Simulation summary

We ran DFT-r2SCAN on Rh2ZnGa (Fm-3m) and found that its volume is 13 A^3/atom.
We ran DFT-r2SCAN on tetragonal V₂Co₂GaSb (I-42d, no. 122) and found that its volume is 15 A^3/atom.
When monoclinic BaV₁₂S₁₆ (Cm, no. 8) is calculated with DFT-r2SCAN, the volume is 18 A^3/atom.
When orthorhombic Y₅AlBi₂ (Pnma, no. 62) is calculated with r²SCAN+rVV10, the volume is 29 A^3/atom.
When hexagonal VCrP (P-62m, no. 189) is calculated with DFT-r2SCAN, the volume is 12 A^3/atom.
We ran DFT-r2SCAN on tetragonal NbPt₆Al (P4/mmm, no. 123) and found that its volume is 15 A^3/atom.
When monoclinic La₂Pt (C2/m, no. 12) is calculated with DFT-r2SCAN, the volume is 31 A^3/atom.
When orthorhombic GeICl (Pnma, no. 62) is calculated with r²SCAN+rVV10, the volume is 30 A^3/atom.
We ran DFT-r2SCAN on FeRh3Sb8 (P2/m) and found that its volume is 22 A^3/atom.
When monoclinic MnN₂Br₂ (C2/m, no. 12) is calculated with r²SCAN+rVV10, the volume is 24 A^3/atom.
We ran DFT-r2SCAN on orthorhombic Y₂Zn₃Sn (Pmm2, no. 25) and found that its volume is 21 A^3/atom.
We ran DFT-r2SCAN on Mg3ZnAl12 (P4/mmm) and found that its volume is 17 A^3/atom.
We ran DFT-r2SCAN on orthorhombic Mg₆InGa₅ (Immm, no. 71) and found that its volume is 19 A^3/atom.
When Zr2P (Pnma) is calculated with DFT-r2SCAN, the volume is 19 A^3/atom.
When tetragonal YSc₁₂In₃ (P4/mmm, no. 123) is calculated with DFT-r2SCAN, the volume is 24 A^3/atom.
We ran r²SCAN+U on monoclinic Sr₃Mn₂VO₉ (P2/c, no. 13) and found that its volume is 11 A^3/atom.